{"formula": "PbMnAg₂Te₄", "sg": "No. 121", "xc": "WC", "net moment [μB per atom]": 0.44}
{"formula": "Zn₂Pd₃Ti", "sg": "No. 123", "xc": "PBEsol", "net moment [μB per atom]": 0.05}
{"formula": "RhFrF₆", "sg": "No. 148", "xc": "r2SCAN+rVV10", "net moment [μB per atom]": 0.25}
{"formula": "NaRhF6", "sg": "R-3", "case": "-2.4% biaxial strain in the (0001) plane, other dimensions held", "xc": "r2SCAN", "net moment [μB per atom]": 0.25}
{"formula": "VTaHf₂S₄Se₄", "sg": "No. 12", "xc": "r2SCAN+rVV10", "net moment [μB per atom]": 0.17}
{"formula": "CuAu₃Mn₂", "sg": "No. 123", "xc": "HSEsol", "remark": "doubtful: it relaxed to a cell whose proportions differ from the given one's by over 8%", "net moment [μB per atom]": 0.00}
{"formula": "CrBi₂CuO₆", "sg": "No. 12", "xc": "optB88-vdW", "net moment [μB per atom]": 0.23}
{"formula": "CdUNAs", "sg": "No. 166", "xc": "TM", "net moment [μB per atom]": 0.25}
{"formula": "L12 Pt₃Cr", "sg": "No. 221", "xc": "LAK", "net moment [μB per atom]": 0.83, "observed": "saturation moment per atom 0.545 μB (Cu3Au type, 0 K, ordered state)"}
{"formula": "CoNbTiSi₂", "sg": "No. 119", "case": "under 7.5 GPa pressure", "xc": "r2SCAN", "net moment [μB per atom]": 0.47}
{"formula": "VRb₂F₄", "sg": "No. 139", "case": "(001) plane strained biaxially by -1%", "xc": "r2SCAN+D3(BJ)", "net moment [μB per atom]": 0.00}
{"formula": "PrAuGe", "sg": "P63mc", "xc": "PBEsol", "net moment [μB per atom]": 0.69}
{"formula": "Cu₃Rh₂", "sg": "No. 139", "xc": "r2SCAN", "remark": "doubtful", "net moment [μB per atom]": 0.34}
{"formula": "Cu₂ZrY", "sg": "No. 225", "xc": "WC", "remark": "doubtful", "net moment [μB per atom]": 0.00}
{"formula": "Sr2YFeO6", "sg": "Fm-3m", "xc": "r2SCAN", "remark": "not the ground state", "net moment [μB per atom]": 0.30}
{"formula": "Au₅V", "sg": "No. 10", "case": "(001) plane strained biaxially by +0.75%", "xc": "HSE06", "net moment [μB per atom]": 0.00}
{"formula": "titanium tritelluride", "sg": "No. 123", "xc": "r2SCAN", "net moment [μB per atom]": 0.49}
{"formula": "Pt₅Ce", "sg": "No. 191", "xc": "r2SCAN-L", "net moment [μB per atom]": 0.11}
{"formula": "Ni₂AuTa", "sg": "No. 139", "case": "keeping the TaRhNi₂ lattice", "xc": "LDA", "net moment [μB per atom]": 0.00}
{"formula": "CrRb₂F₅", "sg": "No. 123", "case": "(001)-plane biaxial strain: +4.5%, cell clamped out of plane", "xc": "PBEsol", "net moment [μB per atom]": 0.00}
{"formula": "PtCoZnGa", "sg": "F-43m", "xc": "MS-PBEl", "remark": "not the ground state", "net moment [μB per atom]": 0.33}
{"formula": "CrAg8", "sg": "I4/mmm", "xc": "optB88-vdW", "net moment [μB per atom]": 0.49}
{"formula": "PbRuTeO6", "sg": "P312", "case": "at 10 GPa", "xc": "r2SCAN", "net moment [μB per atom]": 0.22}
{"formula": "manganese disulfide", "sg": "No. 205", "xc": "r2SCAN", "net moment [μB per atom]": 0.33}
{"formula": "rhombohedral BiFeO3", "sg": "R3c", "xc": "vdW-DF-cx", "net moment [μB per atom]": 0.00, "observed": "BiFeO3 (perovskite): saturation moment per atom 0.01 μB (in a saturating field, 5 K, weak ferromagnetism of canted antiferromagnet, epitaxial film, SQUID magnetometry)"}
{"formula": "MnAu5", "sg": "Cmmm", "xc": "WC", "net moment [μB per atom]": 0.73}
{"formula": "Mn₃Si₂Al", "sg": "No. 65", "case": "keeping the Mn₃Ga₂Al lattice", "xc": "HSE06", "net moment [μB per atom]": 2.02}
{"formula": "LiNbO3-type FeTiO₃", "xc": "rVV10", "net moment [μB per atom]": 0.00}
{"formula": "Al₂Mn", "sg": "No. 123", "xc": "v2-sregTM", "net moment [μB per atom]": 0.51}
{"formula": "AlIrCoTi", "sg": "No. 47", "xc": "HSE06", "net moment [μB per atom]": 0.26}
{"formula": "Sn₂Ni₅Ru", "sg": "No. 139", "xc": "MS0", "net moment [μB per atom]": 0.30}
{"formula": "copper metasilicate", "sg": "No. 51", "case": "(001) plane strained biaxially by +1%", "xc": "LDA", "remark": "not the ground state", "net moment [μB per atom]": 0.20}